Crystal	Space group	Method	net spin moment [Bohr magnetons per atom]
Na₃Tl₃CoBr₈	No. 166	r2SCAN+U+rVV10	0.00
Rb3AgZn2F9	P-3m1	DFT-r2SCAN	0.07
KFeCl4	Pnna	r2SCAN+U+rVV10	0.00
Sc₃ZnAl₃	No. 44	DFT-r2SCAN	0.13